Crystal; Case; Method; Result
H-covered Si(110); reaction H* + H* → H2(g) (recombinative desorption) at two top atoms that surface each other across a trough (Si-H and Ge-H), 1.25 nm² cell; r²SCAN+rVV10; "H-H distance at the transition state (a bond that the reaction forms) 0.77 Å; Si-H distance at the transition state (a bond that the reaction breaks) 2.48 Å; Ge-H distance at the transition state (a bond that the reaction breaks) 2.52 Å; lower bound on the transition state's imaginary frequency 265 cm-1"
otherwise H-saturated Si(001)(2×1) containing SB steps without rebonding; "reaction PH2* + H* → PH* + H2(g) (elimination from an adsorbed fragment; the group's H leaves with the other site's H, and its P atom bonds to that site) at two neighbouring atoms of a step's edge (Si-PH2 and Si-H), periodic surface cell, 4.73 nm²"; r²SCAN+rVV10; "H-H distance at the transition state (a bond that the reaction forms) 0.77 Å; P-Si distance at the transition state (a bond that the reaction forms) 4.67 Å; P-H distance at the transition state (a bond that the reaction breaks) 2.43 Å; Si-H distance at the transition state (a bond that the reaction breaks) 2.41 Å; lower bound on the transition state's imaginary frequency 123 cm-1"